Simulation summary

We ran PBE on V_N⁰ (next to 4 Hf and 2 Ti) in TiHfN2 in No. 123 (32-atom cell, from the pure elements) and found that its defect formation energy is 3.3 eV. When the (001) surface of PdAu2 in I4/mmm (5.9 Å film) is calculated with PET-MAD-S 1.6 (machine-learned potential), the surface energy is 1.1 J/m². When SrAl2Si2 in P-3m1 is calculated with PET-OMAD-S (machine-learned potential), the volume is 22 Å³ per atom. When the TaN(10-10) surface in No. 194 (5.0 Å film) is calculated with vdW-DF-C09, the density of states within about 0.2 eV of the Fermi level is 0.598 states/eV per atom.